{"formula": "TbNi2B6", "sg": "Cmmm, No. 65", "xc": "DFT (r2SCAN)", "density [g/cm³]": 6.94, "states at Fermi level [per eV per atom]": 0.211}
{"formula": "LaPt6B2", "sg": "C2/m, No. 12", "xc": "DFT (r2SCAN)", "density [g/cm³]": 15.41, "cohesive energy [eV/atom]": 6.31, "states at Fermi level [per eV per atom]": 0.329}
{"formula": "LaMgSn", "sg": "Pnma", "xc": "DFT (r2SCAN)", "density [g/cm³]": 5.50, "energy above competing phases [meV/atom]": 7, "cohesive energy [eV/atom]": 3.67}
{"formula": "CeTaC2", "sg": "C2/m, No. 12", "xc": "DFT (r2SCAN)", "density [g/cm³]": 10.02, "energy above competing phases [meV/atom]": -7, "cohesive energy [eV/atom]": 7.34, "states at Fermi level [per eV per atom]": 0.57}
{"formula": "LaCuAs2", "sg": "P4/nmm", "xc": "DFT (r2SCAN)", "density [g/cm³]": 7.00, "energy above competing phases [meV/atom]": 6, "cohesive energy [eV/atom]": 4.38, "states at Fermi level [per eV per atom]": 0.23}
{"formula": "Ba2CdCl2F4", "sg": "Ccce", "xc": "r²SCAN+rVV10", "density [g/cm³]": 5.02, "cohesive energy [eV/atom]": 4.58}
{"formula": "half-Heusler HfRhSb", "sg": "F-43m, No. 216", "xc": "r²SCAN+rVV10", "density [g/cm³]": 10.99, "energy above competing phases [meV/atom]": -279, "cohesive energy [eV/atom]": 6.15}
{"formula": "LaCu2P2", "sg": "I4/mmm", "case": "no spin", "xc": "r²SCAN+rVV10", "density [g/cm³]": 6.46, "cohesive energy [eV/atom]": 4.76, "states at Fermi level [per eV per atom]": 0.293}
{"formula": "CaAlSi", "sg": "P6_3/mmc, No. 194", "xc": "DFT (r2SCAN)", "density [g/cm³]": 2.35, "energy above competing phases [meV/atom]": 18, "cohesive energy [eV/atom]": 3.87, "states at Fermi level [per eV per atom]": 0.34}
{"formula": "BaMg2P2", "sg": "P-3m1, No. 164", "xc": "r²SCAN+rVV10", "density [g/cm³]": 3.31, "energy above competing phases [meV/atom]": -120, "cohesive energy [eV/atom]": 3.72}
{"formula": "K2Na2WO5", "sg": "C2/c, No. 15", "xc": "DFT (r2SCAN)", "density [g/cm³]": 3.93, "energy above competing phases [meV/atom]": 19, "cohesive energy [eV/atom]": 4.74}
{"formula": "cubic Laves phase Au2Bi", "experiment": "density = 15.46 g/cm³ (maldonite, directly measured)", "xc": "DFT-PBE", "density [g/cm³]": 15.16, "energy above competing phases [meV/atom]": -40, "cohesive energy [eV/atom]": 2.93, "states at Fermi level [per eV per atom]": 0.22}
{"formula": "TeSeI2", "sg": "R3m, No. 160", "xc": "optB86b-vdW", "density [g/cm³]": 5.75, "states at Fermi level [per eV per atom]": 0.004}
{"formula": "NpBi2", "sg": "Cmce, No. 64", "xc": "DFT (r2SCAN)", "density [g/cm³]": 11.48, "energy above competing phases [meV/atom]": -52, "cohesive energy [eV/atom]": 3.49, "states at Fermi level [per eV per atom]": 0.38}
{"formula": "damiaoite (PtIn2)", "experiment": "density = 10.94 g/cm³ (damiaoite, given as specific gravity)", "xc": "r²SCAN+rVV10", "density [g/cm³]": 10.89, "energy above competing phases [meV/atom]": -39, "cohesive energy [eV/atom]": 4.39, "states at Fermi level [per eV per atom]": 0.36}
{"formula": "TiNbMoB6", "sg": "P-6m2, No. 187", "xc": "DFT (r2SCAN)", "density [g/cm³]": 6.32, "energy above competing phases [meV/atom]": 54, "cohesive energy [eV/atom]": 6.70, "states at Fermi level [per eV per atom]": 0.39}
{"formula": "IrTe2", "sg": "P-3m1, No. 164", "experiment": "density = 10.3 g/cm³ (X-ray density)", "xc": "DFT (r2SCAN)", "density [g/cm³]": 9.88, "energy above competing phases [meV/atom]": 37, "cohesive energy [eV/atom]": 4.20, "states at Fermi level [per eV per atom]": 0.60}
{"formula": "TlBO2", "sg": "Cmc2_1, No. 36", "xc": "r²SCAN+rVV10", "density [g/cm³]": 6.93, "energy above competing phases [meV/atom]": 64, "cohesive energy [eV/atom]": 5.51}
{"formula": "Chevrel-phase SnMo6Se8", "xc": "r²SCAN+rVV10", "density [g/cm³]": 7.04, "energy above competing phases [meV/atom]": 31, "cohesive energy [eV/atom]": 4.65, "states at Fermi level [per eV per atom]": 0.43}
{"formula": "SnS2", "sg": "Fd-3m, No. 227", "experiment": "SnS2 (P-3m1): cohesive energy = 3.49 eV per atom (heats of formation); SnS2 (hexagonal, P-3m1): density = 4.5 g/cm³", "xc": "r²SCAN+rVV10", "density [g/cm³]": 4.36, "energy above competing phases [meV/atom]": -84, "cohesive energy [eV/atom]": 3.73}
{"formula": "KLa2H2S2", "sg": "R-3m, No. 166", "xc": "DFT (r2SCAN)", "density [g/cm³]": 3.93, "energy above competing phases [meV/atom]": 32, "cohesive energy [eV/atom]": 4.31, "states at Fermi level [per eV per atom]": 0.18}
{"formula": "CaPb2UO6", "sg": "P2_1/c, No. 14", "xc": "DFT (r2SCAN)", "density [g/cm³]": 8.32, "energy above competing phases [meV/atom]": 61, "cohesive energy [eV/atom]": 5.55}
{"formula": "CsCl-type Mg0.5Hg0.5", "xc": "DFT (r2SCAN)", "density [g/cm³]": 9.09, "energy above competing phases [meV/atom]": -28, "cohesive energy [eV/atom]": 1.31, "states at Fermi level [per eV per atom]": 0.31}
{"formula": "Sc3ZnO", "sg": "Pm-3m, No. 221", "xc": "DFT (r2SCAN)", "density [g/cm³]": 4.37, "cohesive energy [eV/atom]": 4.80, "states at Fermi level [per eV per atom]": 0.423}
{"formula": "Ni3B", "sg": "I-4", "experiment": "Ni3B (Pnma): density = 8.17 g/cm³ (298 K)", "xc": "DFT (r2SCAN)", "density [g/cm³]": 8.57, "energy above competing phases [meV/atom]": 40, "cohesive energy [eV/atom]": 5.22, "states at Fermi level [per eV per atom]": 0.67}
{"formula": "Cs2PO3", "sg": "C2/m", "xc": "DFT (r2SCAN)", "density [g/cm³]": 4.09, "energy above competing phases [meV/atom]": 55, "cohesive energy [eV/atom]": 4.46}
{"formula": "Ni4HgB4", "sg": "Pmmn, No. 59", "xc": "DFT (r2SCAN)", "density [g/cm³]": 9.32, "cohesive energy [eV/atom]": 5.00, "states at Fermi level [per eV per atom]": 0.301}
{"formula": "TlOCl", "sg": "Aem2, No. 39", "xc": "r²SCAN+rVV10", "density [g/cm³]": 6.24, "energy above competing phases [meV/atom]": 86, "cohesive energy [eV/atom]": 2.97}
{"formula": "Ca2Pt3Ga", "sg": "R-3m, No. 166", "xc": "DFT (r2SCAN)", "density [g/cm³]": 11.00, "energy above competing phases [meV/atom]": -19, "cohesive energy [eV/atom]": 5.06, "states at Fermi level [per eV per atom]": 0.38}
{"formula": "SrAuN", "sg": "C2/m, No. 12", "xc": "r²SCAN+rVV10", "density [g/cm³]": 7.73, "energy above competing phases [meV/atom]": 158, "cohesive energy [eV/atom]": 4.08, "states at Fermi level [per eV per atom]": 0.25}
{"formula": "LaOBr", "sg": "Cmcm", "experiment": "LaOBr (PbFCl type, P4/nmm): density = 6.11 g/cm³ (X-ray density from lattice constants, X-ray diffraction)", "xc": "r²SCAN+D4", "density [g/cm³]": 5.19, "energy above competing phases [meV/atom]": 33}
{"formula": "CsRh2Sb2", "sg": "I4/mmm, No. 139", "xc": "r²SCAN+rVV10", "density [g/cm³]": 7.07, "energy above competing phases [meV/atom]": -52, "cohesive energy [eV/atom]": 4.17, "states at Fermi level [per eV per atom]": 0.29}